Simulation summary

rhombohedral Ga2AsBr (R3m, rhombohedral), (0001) biaxial strain, ε = -1% by rev-vdW-DF2 (remark: without LO-TO splitting) -> highest optical phonon frequency at Γ 273 cm^-1